Calculated properties

crystal, symmetry, system, theory, remark, e²qQ/h of ²⁷Al [MHz], site spin magnetisation (Voronoi-cell integration) [electrons]
wurtzite AlN, P63mc, "B on Al's site next to Hf on Al's site, charge 0, spin 1/2, about C1 symmetry, nucleus: Al with 4 N at 1.85 to 1.90 Å, 3.26 Å from the atom with the most spin", r2SCAN on HSE06 geometries, -, 2.42, 0.013
sapphire (aluminum oxide), -, "platinum interstitial defect, charge -1, spin 1/2, about C1 symmetry, nucleus: Al with 4 O at 1.77 to 2.00 Å, 2.29 Å from the atom with the most spin", r2SCAN on HSE06 geometries, this charge is never the stable one, -11.7, 0.048